DFT results

With GGA-PBE, we obtain for ZnGa₂Te₄ (Aem2, orthorhombic) a relative energy E_rel (reference: I4̄ ordering) of 7.952 meV/atom.